Simulation summary

Compound; Case; Method; Remark; Result
otherwise H-passivated Ge(001)-2×1 surface; "reaction Ga(CH3)3(g) → Ga(CH3)2* + CH3* (dissociative adsorption; Ga(CH3)2 goes to the Ge atom and CH3 to the Sn atom) at neighbouring atoms of two dimers in one row (bare Ge and bare Sn), 2.56 nm² simulation cell"; HSE06-D3(BJ)//r²SCAN+rVV10; not checked against measurements; "reactant adsorption energy (negative if bound) -0.82 eV; energy change on going from the separated reactants to the product -2.08 eV"
α-cristobalite SiO2(101) terminated by 4.9 non-geminal single silanol groups per nm²; "reaction O-AlMe2* + O3 → O-AlMe(OOOMe)* (oxidant's insertion; following O-H* + AlMe3 → O-AlMe2* + CH4; the grafted Al is bonded to one O and one OH of the surface), 1.63 nm² simulation cell"; ωB97M-V//r²SCAN+rVV10; "not checked against measurements; the surface has already gained unpaired spins"; reactant adsorption energy (negative if bound) -0.50 eV
GaAs(110), with one OH on each top Ga and one H on each top As; reaction O-H* + InMe3 → O-InMe2* + CH4 (first ligand exchange), 1.35 nm² cell; ωB97M-V//r²SCAN+rVV10; not checked against measurements; "reactant adsorption energy (negative if bound) -1.10 eV; net reaction energy including product desorption, from separated reactants to separated products -1.66 eV; reaction energy to the adsorbed product state, referenced to the separated reactants, before desorption -1.85 eV; desorption energy of the gaseous product 0.19 eV"
β-Si3N4(0001) surface with 6.0 NH2/nm² and 6.0 NH/nm²; "reaction Ta-N-H* + AlMe3 → Ta-N-AlMe2* + CH4 (next cycle's ligand exchange; following N-H* + TaCl5 → N-TaCl4* + HCl and then N-TaCl4* + NH3 → N-TaCl3(NH2)* + HCl and then N-TaCl3(NH2)* + NH3 → N-TaCl2(NH2)2* + HCl and then N-TaCl2(NH2)2* + NH3 → N-TaCl(NH2)3* + HCl and then N-TaCl(NH2)3* + NH3 → N-Ta(NH2)4* + HCl; the grafted Ta is bonded to one NH of the surface), computational cell spanning 1.50 nm^2"; RPBE//r²SCAN+rVV10; not checked against measurements; "E_ads before reaction (negative = bound) -0.67 eV; reaction energy after byproduct desorption, relative to the separated reactants -1.67 eV; reaction energy at the best site found, after byproduct desorption and relative to the separated reactants -1.80 eV; ΔE_rxn from separated reactants to products still adsorbed on the surface -1.63 eV; desorption energy of the gas-phase product -0.05 eV"
F-terminated α-Al2O3(0001) (15.3 F/nm²); "ligand transfer F* + TiCl4 → Cl* + TiFCl3, which hands Cl to a top Al atom (originally bonded to 3 O and 3 F; already with 2 Cl in place of as many F), in-plane supercell area: 1.37 nm2"; rev-vdW-DF2//r²SCAN+rVV10; not checked against measurements; reactant adsorption energy before reaction (negative means binding) -0.31 eV
slab of Si(110) whose top-layer atoms are each capped with one H; etch step (*Si)(*SiH)2SiH + NF2(g) → (*Si)(*SiH)2Si• + NHF2(g) (NF2• taking H), lateral cell size: 1.25 nm²; r²SCAN+rVV10; not checked against measurements; "E_ads of the reactant (negative if bound) -0.13 eV; reaction energy ΔEr (free reactants → free products) 0.24 eV; E(adsorbed products) − E(separated reactants) -0.01 eV; desorption energy of the gas-phase product 0.25 eV"
otherwise uncovered (10-10) surface of AlN; "reaction H2O(g) + Cl* → OH* + HCl(g) (exchange with a surface group; the molecule's H atom bonds to the surface group's Cl atom, and the rest of the molecule stays on the surface) at a surface Al atom, adjacent N-H group, surface supercell of 1.23 nm²"; HSE06-D3(BJ)//r²SCAN+rVV10; not checked against measurements; "reactant adsorption energy (negative if bound) 0.05 eV; net reaction energy including product desorption, from separated reactants to separated products 0.80 eV; reaction energy to the adsorbed product state, referenced to the separated reactants, before desorption -0.03 eV; desorption energy of the gaseous product 0.83 eV"
otherwise H-passivated Ge(001)-2×1 surface; reaction PH2C(CH3)3(g) → PH2* + C(CH3)3* (dissociative adsorption) at the two atoms of one dimer (bare Ge and bare Ge), 2.56 nm² simulation cell; rev-vdW-DF2//r²SCAN+rVV10; not checked against measurements; "reactant adsorption energy (negative if bound) -1.30 eV; energy change on going from the separated reactants to the product -1.65 eV"
hydroxylated wurtzite ZnO(0001), with 5.6 bridging OH per nm²; "reaction O-SnI3* + H2O → O-SnI2(OH)* + HI (co-reactant's ligand exchange; following O-H* + SnI4 → O-SnI3* + HI; the grafted Sn is bonded to two O of the surface; one surface proton has also moved), 1.08 nm² cell"; ωB97M-V//r²SCAN+rVV10; "not checked against measurements; the polar slab has an unscreened field"; "reactant adsorption energy (negative if bound) -1.31 eV; E(separated products, best site found) − E(separated reactants) 0.96 eV"
clean (11-20)-oriented InN surface; "reaction C3H8(g) → CH(CH3)2* + H* (dissociative adsorption; CH(CH3)2 goes to the In atom and H to the N atom) at two bonded surface atoms (bare In and bare N), 1.40 nm² simulation cell"; r²SCAN+rVV10; not checked against measurements; "reactant adsorption energy (negative if bound) -0.51 eV; reaction energy at the most stable site found, from separated reactants to product -1.08 eV"
a-HfO2 with an areal fluorine density of 6.7×10¹⁴ cm⁻²; etch step *HfF5 + HF(g) → *HfF5-F + H (on 1 O) (HF splitting its H-F bond), at a site where one Hf atom starts bonded to F at 1.89, F at 2.06, F at 2.09, F at 2.15, F at 2.16, O at 1.96 Å, 1.19 nm² cell; rev-vdW-DF2//r²SCAN+rVV10; "not checked against measurements; one patch of a glass that a learned potential made; one site of one small amorphous model; the surface is metastable, as it has a lower form"; "reactant adsorption energy before reaction (negative means binding) -0.42 eV; energy change from the separated reactants to the product -0.44 eV"
LaF3(0001) facet; ligand transfer F* + SiHCl3 → Cl* + SiHFCl2, which hands Cl to a top La atom (originally bonded to 9 F), in-plane supercell area: 1.33 nm2; ωB97M-V//r²SCAN+rVV10; "not checked against measurements; other bonds change too"; "reactant adsorption energy before reaction (negative means binding) -0.81 eV; reaction energy ΔE = E(separated products) − E(separated reactants) -0.70 eV; reaction energy to the adsorbed products, referenced to the separated reactants, excluding desorption -1.25 eV; product desorption energy 0.55 eV"
chlorine-passivated Si0.5Ge0.5(100)-2×1 surface with a single Cl bonded to every dimer atom; "etch step (*Ge)2GeCl2 + HCl(g) → (*Ge)GeCl3 + *GeH (HCl breaking the Ge-Ge back bond; once the site has reacted with 1 HCl), germanium atom with starting bonds of 2.17 and 2.18 Å to chlorine and 2.45 and 2.46 Å to germanium, losing the 2.46 Å bond, 1.22 nm² simulation cell"; r²SCAN+rVV10; "not checked against measurements; includes the strain of a crowded layer; one random arrangement of the alloy"; "E_ads of the reactant (negative if bound) -0.20 eV; E_rxn (product minus isolated reactants) -0.24 eV"
bare In0.5Ga0.5As(110); etch step CH3Cl(g) → CH3 (on 1 As) + Cl (on 1 In) (CH3Cl breaking its C-Cl bond), 1.46 nm² cell; RPBE//r²SCAN+rVV10; "not checked against measurements; the alloy is an ordered stand-in"; "E_ads of the reactant (negative if bound) 0.04 eV; E_rxn (product minus isolated reactants) -0.72 eV"